Calculated properties

With r2SCAN, we obtain for La2Co2Ge2C (C2/m) a band centre from the Fermi level (filled shells, Ge 4s) of -8.80 eV, an electrons per atom (filled shells, Ge 4p) of 2.9, a band centre from the Fermi level (filled shells, Ge 4p) of -2.76 eV, an electrons per atom (filled shells, C 2p) of 3.1 and a band centre from the Fermi level (filled shells, C 2p) of -3.92 eV.
With r2SCAN, we obtain for Y4Nb2Zn3C3 (yttrium niobium zinc carbide) (C2/c) a states at the Fermi level per eV per atom of its element (Y 4d) of 0.66, a states at the Fermi level per eV per atom of its element (Nb 4d) of 0.80, a states at the Fermi level per eV per atom of its element (Zn 3d) of 0.011 and a states at the Fermi level per eV per atom of its element (C 2p) of 0.15.